Computed values

Pd9Si2Sb (P4/mmm) | r²SCAN | (ρλ)_max (worst transport axis): 29.7 ×10⁻¹⁶ Ω m²
tetragonal Ba2MgZn4Ga3 (#115) | r²SCAN | (ρλ)_max (worst transport axis): 21.3 ×10⁻¹⁶ Ω m² | current spin polarization: 9 %
monoclinic Ca3Pd4Bi2 (#12) | r²SCAN | (ρλ)_max (worst transport axis): 272 ×10⁻¹⁶ Ω m²
orthorhombic Mg8RhAg2 (#71) | r²SCAN | (ρλ)_max (worst transport axis): 24.0 ×10⁻¹⁶ Ω m²
BaAg2Zn5 (Immm) | r²SCAN | (ρλ)_max (worst transport axis): 18.7 ×10⁻¹⁶ Ω m²
MgIn6Ga (P4/mmm) | r²SCAN | (ρλ)_max (worst transport axis): 11.4 ×10⁻¹⁶ Ω m²
tetragonal TiAuZn6 (#123) | r²SCAN | (ρλ)_max (worst transport axis): 22.0 ×10⁻¹⁶ Ω m²
orthorhombic Y3Sc4Pd4 (#71) | r²SCAN | (ρλ)_max (worst transport axis): 53.7 ×10⁻¹⁶ Ω m²
orthorhombic La3Fe (#63) | r²SCAN | (ρλ)_max (worst transport axis): 43.1 ×10⁻¹⁶ Ω m²
tetragonal PdCuZn2 (#123) | r²SCAN | (ρλ)_max (worst transport axis): 7.87 ×10⁻¹⁶ Ω m²
hexagonal La3TiAs5 (#193) | r²SCAN | (ρλ)_max (worst transport axis): 71.7 ×10⁻¹⁶ Ω m²
orthorhombic ScPd6Ga (#65) | r²SCAN | (ρλ)_max (worst transport axis): 23.5 ×10⁻¹⁶ Ω m²